Relaxed structures from a DFT study of Fe on In's site at the In core of the 30° Shockley partial in InP (F-43m)

They can include metastable forms and reference structures, such as a clean host or a free molecule. Learned potentials proposed many of the starting structures, and made any amorphous part.

The defect in the dipole's cell (FeIn287P288, charge -1, net moment 4 μB), relaxed in r2SCAN:
576
Lattice="22.3452 -20.4671 0.9988 21.172 20.4671 -0.9253 0 0 16.707" pbc="T T T"
P 13.006 9.795 -0.404
In 27.555 7.213 -0.253
P 27.514 9.772 -0.257
In 15.434 10.639 -0.275
In 29.912 10.634 -0.342
P 15.465 13.198 -0.251
P 17.895 6.391 -0.225
P 25.145 6.372 -0.193
In 20.316 7.229 -0.19
P 20.284 9.785 -0.206
In 22.699 10.629 -0.203
P 22.698 13.186 -0.164
In 25.105 14.035 -0.2
In 17.888 14.051 -0.173
In 25.225 3.815 -0.129
P 17.961 16.606 -0.08
P 25.13 16.591 -0.116
In 20.383 17.472 -0.059
In 15.86 0.444 0.035
In 22.946 0.414 0.03
P 13.523 -0.48 0.14
In 28.014 -2.967 0.248
In 13.549 -3.037 0.294
P 30.531 -7.22 0.395
P 32.973 -3.726 0.381
In 11.177 -6.572 0.484
In 32.948 -6.298 0.49
P 11.227 -4.054 0.494
P 8.738 -7.288 0.619
In 6.346 -3.008 0.738
In 35.409 -2.872 0.84
P 6.394 -0.443 0.872
In 4.059 0.47 0.993
P 42.962 -0.438 1.096
In 40.563 0.424 1.162
P 4.408 3.005 1.244
P 35.509 -0.339 1.256
In 6.859 3.836 1.305
P 6.923 6.392 1.421
In 35.891 3.867 1.526
P 9.977 -0.639 1.631
P 35.966 6.427 1.555
In 9.36 7.213 1.617
P 11.893 2.923 1.718
P 33.554 2.944 1.716
In 31.155 7.273 1.701
P 31.132 9.824 1.73
In 11.795 10.684 1.666
In 14.304 3.83 1.846
P 14.245 6.386 1.765
P 28.765 6.383 1.829
P 16.653 9.791 1.825
In 26.314 10.623 1.839
In 28.837 3.817 1.893
P 21.526 6.378 1.906
In 16.67 7.234 1.853
In 23.94 7.221 1.896
P 23.904 9.779 1.883
In 19.074 10.638 1.881
P 19.09 13.195 1.918
P 26.305 13.181 1.874
In 21.505 14.047 1.934
Fe 33.506 0.63 2.046
P 19.185 2.977 1.956
P 26.43 2.969 1.963
In 21.601 3.822 1.972
P 21.564 16.605 2.026
In 23.974 17.469 1.999
P 24.181 -0.439 2.114
P 31.42 -0.366 2.089
In 12.245 0.411 2.143
In 19.349 0.427 2.136
In 26.588 0.414 2.08
In 21.934 -16.618 2.246
P 16.947 -0.426 2.186
P 19.533 -17.481 2.293
P 22.008 -14.059 2.334
In 24.421 -13.206 2.34
In 21.996 -6.391 2.34
P 21.931 -3.835 2.264
In 17.103 -2.981 2.3
In 24.347 -2.99 2.273
In 17.192 -13.202 2.395
P 17.201 -10.643 2.425
P 24.449 -10.646 2.372
In 19.607 -9.795 2.375
In 26.87 -9.796 2.418
P 19.584 -7.238 2.358
P 26.866 -7.237 2.387
In 14.752 -6.408 2.447
P 14.709 -3.849 2.409
P 29.262 -3.812 2.364
In 31.687 -2.883 2.418
In 29.289 -6.369 2.463
In 9.963 -3.105 2.477
P 31.728 -10.681 2.562
In 12.375 -9.827 2.565
P 12.357 -7.273 2.608
P 34.161 -7.211 2.603
In 7.534 -6.441 2.716
In 36.593 -6.379 2.819
P 7.56 -3.887 2.775
In 7.825 0.43 2.803
P 36.651 -3.824 2.901
In 39.091 -2.99 3.01
P 2.973 -0.438 3.1
P 39.329 -0.441 3.214
In 0.581 0.436 3.159
In 36.917 0.396 3.295
P 8.136 2.931 3.377
P 37.106 2.969 3.569
In 10.593 3.729 3.745
P 10.585 6.313 3.729
In 34.768 7.254 3.659
In 32.408 3.924 3.776
P 32.349 6.471 3.779
In 13.002 7.22 3.835
P 13.006 9.792 3.773
In 29.929 10.648 3.83
In 27.562 7.23 3.918
P 27.525 9.79 3.918
In 15.43 10.649 3.901
P 15.45 13.211 3.923
P 15.527 2.972 3.972
P 30.031 2.971 3.973
In 17.956 3.82 4.03
In 25.224 3.819 4.043
P 17.889 6.377 3.953
P 25.153 6.378 3.981
In 20.31 7.224 3.989
P 20.286 9.783 3.97
In 22.702 10.633 3.975
P 22.715 13.194 4.011
In 17.875 14.054 4.006
In 25.124 14.05 3.977
In 30.125 0.393 4.149
P 22.817 2.971 4.068
P 17.937 16.61 4.104
P 25.191 16.613 4.058
In 20.357 17.47 4.121
P 27.73 -0.45 4.209
P 20.584 -0.437 4.21
In 15.662 0.426 4.237
In 22.981 0.419 4.194
P 23.131 -17.473 4.334
In 25.549 -16.611 4.34
In 20.722 -2.989 4.348
In 18.314 -16.628 4.39
P 25.629 -14.054 4.433
In 20.794 -13.208 4.427
P 23.209 -7.241 4.436
In 18.377 -6.397 4.449
P 18.318 -3.841 4.381
P 25.567 -3.844 4.38
In 27.991 -2.989 4.421
P 13.221 -0.436 4.369
P 18.39 -14.064 4.47
In 28.053 -13.205 4.5
P 20.813 -10.647 4.462
P 28.092 -10.644 4.517
In 15.998 -9.807 4.524
In 23.227 -9.799 4.456
P 15.974 -7.251 4.518
In 25.63 -6.398 4.463
In 13.476 -2.988 4.476
P 13.6 -10.664 4.62
In 30.519 -9.788 4.63
P 30.534 -7.218 4.57
P 32.994 -3.729 4.555
In 11.114 -6.365 4.67
In 32.953 -6.3 4.665
P 11.058 -3.77 4.688
P 8.733 -7.262 4.795
In 33.543 0.605 4.773
In 6.434 -3.001 4.906
In 35.457 -2.944 5.004
P 6.739 -0.44 4.996
In 4.292 0.428 5.134
P 42.864 -0.437 5.282
In 40.462 0.428 5.35
P 35.8 -0.451 5.427
P 4.446 2.983 5.41
In 6.883 3.819 5.462
P 6.934 6.381 5.583
In 35.916 3.874 5.662
P 35.97 6.431 5.735
P 33.559 3.014 5.831
In 9.364 7.212 5.786
In 11.795 10.682 5.842
P 11.842 2.888 5.926
P 14.231 6.363 5.947
In 31.153 7.269 5.886
P 31.131 9.821 5.906
In 14.275 3.799 6.034
In 28.821 3.829 6.037
P 28.758 6.39 6.003
In 16.659 7.222 6.027
P 16.648 9.783 5.996
In 26.313 10.617 6.016
P 19.192 2.976 6.13
P 26.419 2.969 6.138
In 21.606 3.821 6.149
P 21.528 6.376 6.081
In 23.943 7.218 6.07
P 23.903 9.776 6.06
In 19.071 10.632 6.054
P 19.091 13.191 6.087
P 26.299 13.173 6.057
In 21.506 14.047 6.104
P 31.51 -0.356 6.198
P 21.571 16.606 6.188
In 23.98 17.478 6.155
P 16.969 -0.436 6.283
P 24.147 -0.445 6.309
In 19.365 0.425 6.272
In 26.542 0.413 6.284
In 21.916 -16.618 6.427
P 19.511 -17.481 6.47
P 21.999 -14.058 6.511
In 24.411 -13.199 6.518
P 24.445 -10.642 6.548
P 19.581 -7.238 6.543
In 21.993 -6.394 6.521
P 14.71 -3.859 6.535
P 21.926 -3.839 6.451
P 29.26 -3.814 6.533
In 17.102 -2.989 6.456
In 24.341 -2.994 6.454
In 17.196 -13.199 6.57
P 17.201 -10.641 6.61
In 19.607 -9.796 6.555
In 26.868 -9.795 6.597
P 26.866 -7.236 6.563
In 14.757 -6.416 6.604
In 29.291 -6.372 6.637
In 31.676 -2.871 6.565
In 12.104 0.403 6.565
P 31.729 -10.682 6.736
In 12.374 -9.834 6.7
P 12.359 -7.282 6.697
P 34.161 -7.215 6.78
In 7.528 -6.456 6.904
In 9.927 -3.104 6.916
In 36.591 -6.386 7.014
P 7.528 -3.907 6.997
P 36.64 -3.832 7.116
In 39.075 -2.98 7.198
P 3 -0.425 7.185
In 7.682 0.447 7.23
In 0.599 0.436 7.268
P 39.283 -0.43 7.445
In 36.87 0.456 7.555
P 8.092 2.967 7.579
P 9.933 -0.63 7.742
P 37.086 3.009 7.749
In 34.757 7.269 7.833
In 10.561 3.748 7.942
In 32.384 3.864 7.909
P 10.576 6.326 7.908
P 32.355 6.431 7.952
In 12.998 7.223 8.013
P 13.006 9.793 7.95
In 29.914 10.629 8.007
P 15.557 2.977 8.145
P 30.003 2.993 8.133
P 17.895 6.391 8.128
In 27.555 7.214 8.101
P 20.284 9.785 8.146
P 27.515 9.773 8.097
In 15.434 10.639 8.078
P 15.465 13.199 8.101
In 30.188 0.44 8.207
In 17.971 3.839 8.201
In 25.224 3.814 8.226
P 25.145 6.372 8.161
In 20.317 7.229 8.164
In 22.699 10.629 8.151
P 22.698 13.186 8.189
In 25.104 14.034 8.154
In 17.888 14.051 8.178
P 25.129 16.591 8.237
P 22.813 2.967 8.251
P 17.961 16.607 8.267
In 20.383 17.473 8.293
P 20.535 -0.432 8.398
P 27.784 -0.434 8.357
In 15.861 0.443 8.39
In 22.943 0.413 8.386
P 23.138 -17.475 8.498
In 25.558 -16.614 8.497
In 20.703 -2.985 8.526
P 13.523 -0.48 8.494
In 18.315 -16.625 8.573
P 18.389 -14.062 8.649
P 25.632 -14.057 8.598
In 20.793 -13.208 8.607
P 20.817 -10.648 8.639
In 23.229 -9.798 8.635
P 23.215 -7.241 8.613
In 18.362 -6.392 8.628
In 25.634 -6.393 8.639
P 18.295 -3.833 8.56
P 25.577 -3.838 8.556
In 13.549 -3.037 8.647
In 28 -2.977 8.59
In 28.059 -13.219 8.667
P 28.092 -10.655 8.691
In 15.982 -9.801 8.702
P 15.954 -7.241 8.7
P 30.529 -7.225 8.747
P 32.969 -3.734 8.721
P 13.573 -10.636 8.798
In 30.518 -9.796 8.805
In 11.177 -6.573 8.837
In 32.949 -6.309 8.838
P 11.227 -4.055 8.848
P 8.739 -7.292 8.971
In 6.346 -3.008 9.091
In 35.409 -2.919 9.194
P 6.393 -0.443 9.225
In 4.057 0.469 9.344
P 42.956 -0.436 9.446
In 40.554 0.425 9.5
P 35.613 -0.389 9.617
P 4.408 3.004 9.598
In 6.859 3.836 9.658
P 6.922 6.392 9.774
In 35.919 3.876 9.865
P 35.966 6.432 9.908
P 9.976 -0.639 9.985
P 33.513 3.123 10.035
In 9.36 7.211 9.971
In 31.154 7.269 10.046
In 11.795 10.682 10.019
P 11.893 2.923 10.072
P 14.245 6.386 10.119
P 31.133 9.821 10.081
In 14.304 3.829 10.2
In 28.839 3.817 10.245
P 28.765 6.381 10.183
In 16.67 7.234 10.206
P 16.653 9.791 10.178
P 23.905 9.779 10.237
In 19.074 10.637 10.234
In 26.315 10.623 10.193
P 26.305 13.181 10.228
P 19.186 2.977 10.311
P 26.433 2.968 10.318
In 21.602 3.821 10.329
P 21.527 6.377 10.26
In 23.942 7.22 10.251
P 19.09 13.195 10.27
In 21.505 14.047 10.287
P 31.255 -0.451 10.351
In 26.583 0.413 10.439
P 21.564 16.605 10.378
In 23.974 17.47 10.351
P 16.948 -0.426 10.541
P 24.178 -0.44 10.472
In 12.245 0.411 10.497
In 19.351 0.427 10.493
P 19.525 -17.482 10.643
In 21.929 -16.62 10.598
P 21.929 -3.837 10.619
In 24.345 -2.991 10.627
P 22.004 -14.061 10.686
In 17.195 -13.199 10.748
In 24.418 -13.21 10.693
P 24.445 -10.651 10.725
In 19.607 -9.796 10.728
P 19.583 -7.239 10.712
P 26.856 -7.246 10.74
In 21.995 -6.392 10.694
P 29.233 -3.836 10.713
In 17.103 -2.981 10.654
In 33.506 0.658 10.692
P 17.2 -10.641 10.778
In 26.865 -9.804 10.771
In 14.752 -6.408 10.801
In 29.28 -6.39 10.815
P 14.709 -3.849 10.762
In 9.963 -3.105 10.83
In 31.656 -2.944 10.752
P 31.728 -10.682 10.916
In 12.376 -9.828 10.918
P 12.357 -7.274 10.962
P 34.162 -7.213 10.955
In 7.535 -6.443 11.068
P 7.56 -3.889 11.128
In 36.597 -6.39 11.178
In 7.824 0.43 11.155
P 36.656 -3.834 11.265
In 39.101 -3.003 11.364
P 2.973 -0.437 11.452
In 0.58 0.437 11.508
P 39.371 -0.456 11.579
In 36.976 0.374 11.686
P 8.136 2.931 11.73
P 37.096 2.959 11.919
In 34.776 7.258 12.018
In 10.593 3.729 12.099
P 10.585 6.313 12.082
P 32.346 6.508 12.146
P 13.005 9.792 12.128
In 32.388 3.977 12.163
In 13.002 7.22 12.189
In 29.931 10.645 12.184
P 15.527 2.972 12.325
P 30.04 2.965 12.327
P 17.889 6.377 12.307
P 25.156 6.377 12.336
In 20.31 7.225 12.342
In 27.565 7.228 12.275
P 20.286 9.783 12.323
P 27.526 9.787 12.273
In 15.43 10.645 12.256
In 22.702 10.634 12.328
P 15.452 13.207 12.282
In 25.124 14.051 12.33
P 22.822 2.971 12.424
In 17.956 3.82 12.383
In 25.231 3.818 12.403
P 22.714 13.194 12.364
In 17.878 14.048 12.361
P 25.19 16.614 12.411
In 30.135 0.386 12.492
P 17.942 16.603 12.461
In 20.36 17.468 12.476
P 20.589 -0.435 12.567
P 27.739 -0.449 12.568
In 15.661 0.426 12.591
In 22.988 0.419 12.556
P 23.129 -17.472 12.685
In 18.313 -16.632 12.743
In 25.548 -16.611 12.692
P 18.32 -3.84 12.735
P 25.566 -3.844 12.735
In 20.724 -2.988 12.703
P 13.221 -0.436 12.723
P 18.387 -14.066 12.824
P 25.629 -14.054 12.786
In 20.793 -13.21 12.781
P 20.812 -10.649 12.815
In 23.226 -9.799 12.81
P 23.209 -7.242 12.79
In 18.378 -6.395 12.803
In 25.629 -6.398 12.818
In 13.476 -2.988 12.829
In 27.99 -2.991 12.779
In 28.053 -13.205 12.854
P 28.092 -10.644 12.871
In 16 -9.804 12.879
P 15.976 -7.249 12.872
P 30.534 -7.218 12.924
P 32.989 -3.724 12.902
P 13.602 -10.661 12.975
In 30.52 -9.789 12.984
In 11.114 -6.365 13.023
In 32.954 -6.303 13.016
P 11.058 -3.77 13.041
P 8.734 -7.264 13.148
In 6.434 -3.001 13.258
P 6.739 -0.44 13.349
In 35.458 -2.961 13.369
In 4.292 0.429 13.487
In 33.605 0.653 13.493
P 42.88 -0.44 13.639
In 40.486 0.43 13.717
P 35.856 -0.47 13.827
P 4.446 2.984 13.763
In 6.883 3.82 13.815
P 6.934 6.382 13.937
In 35.954 3.879 14.037
P 35.978 6.435 14.094
In 9.365 7.213 14.14
P 33.564 3.104 14.227
In 11.795 10.686 14.196
P 11.842 2.888 14.279
P 14.23 6.363 14.3
In 31.15 7.277 14.263
P 31.13 9.827 14.266
In 14.274 3.799 14.388
In 28.839 3.819 14.407
P 21.528 6.377 14.434
P 28.762 6.383 14.359
In 16.659 7.221 14.381
In 23.943 7.219 14.423
P 16.649 9.781 14.351
P 23.903 9.776 14.413
In 19.071 10.631 14.409
In 26.313 10.617 14.369
P 19.093 13.189 14.443
P 26.299 13.174 14.41
P 19.192 2.977 14.484
P 26.432 2.969 14.496
In 21.607 3.822 14.502
In 21.507 14.046 14.458
P 21.573 16.605 14.543
In 23.981 17.479 14.509
P 16.969 -0.436 14.636
P 31.485 -0.369 14.569
In 19.366 0.426 14.626
P 24.169 -0.44 14.669
In 26.571 0.415 14.657
P 19.511 -17.478 14.824
In 21.918 -16.616 14.779
P 21.93 -3.836 14.805
In 17.102 -2.989 14.809
In 24.346 -2.99 14.812
P 22 -14.057 14.864
In 17.203 -13.194 14.927
In 24.412 -13.198 14.872
P 24.447 -10.64 14.901
In 19.61 -9.793 14.91
P 19.583 -7.236 14.897
P 26.869 -7.232 14.917
In 21.996 -6.391 14.876
P 14.71 -3.858 14.888
P 29.264 -3.808 14.889
In 31.691 -2.893 14.937
In 12.103 0.404 14.918
P 17.204 -10.637 14.964
In 26.87 -9.792 14.951
In 14.758 -6.415 14.958
In 29.294 -6.368 14.993
P 31.73 -10.681 15.091
In 12.375 -9.832 15.055
P 12.36 -7.28 15.051
P 34.158 -7.209 15.136
In 7.528 -6.456 15.257
P 7.528 -3.907 15.35
In 9.927 -3.104 15.27
In 36.592 -6.387 15.371
P 36.642 -3.834 15.481
P 3.005 -0.426 15.54
In 39.08 -2.987 15.556
In 0.606 0.437 15.627
In 7.681 0.448 15.583
P 39.31 -0.438 15.806
P 8.091 2.967 15.932
In 36.905 0.435 15.982
P 9.932 -0.629 16.095
P 37.099 3 16.123
In 34.761 7.274 16.195
In 10.561 3.749 16.295
P 10.576 6.327 16.261
P 32.362 6.433 16.321
In 32.42 3.866 16.38
In 12.997 7.224 16.365
P 15.556 2.978 16.498
P 30.026 2.995 16.501
P 22.814 2.968 16.602
In 17.971 3.839 16.554
P 20.538 -0.431 16.75
P 27.835 -0.422 16.727
In 30.262 0.448 16.666
P 23.139 -17.473 16.851
In 18.32 -16.623 16.934
In 25.559 -16.613 16.85
P 18.296 -3.832 16.914
P 25.588 -3.83 16.911
In 20.705 -2.983 16.879
P 18.394 -14.06 17.005
P 25.633 -14.055 16.952
In 20.797 -13.206 16.962
In 28.06 -13.217 17.021
P 28.093 -10.652 17.045
P 20.82 -10.645 16.993
In 23.233 -9.794 16.99
P 23.22 -7.236 16.967
In 18.364 -6.39 16.982
In 25.64 -6.386 16.994
In 15.985 -9.798 17.057
P 15.956 -7.239 17.053
P 13.576 -10.632 17.151
In 30.519 -9.791 17.16
